Simulation summary

ML GeSe (structure type: SnS), at +4% strain along the zigzag axis with the other axis held, uniform polarization reversal at fixed lattice, s is the path length over all atoms
functional: r2SCAN+rVV10
remark: not checked against measurements
energy change from the start of the path to s = 0.2 Å: 68.1 meV per 4-atom cell
energy change from the start of the path to s = 0.39 Å: 226.3 meV per 4-atom cell
energy change from the start of the path to s = 0.64 Å: 352.2 meV per 4-atom cell
energy change from the start of the path to s = 0.94 Å: 244.6 meV per 4-atom cell
energy change from the start of the path to s = 1.17 Å: 198.0 meV per 4-atom cell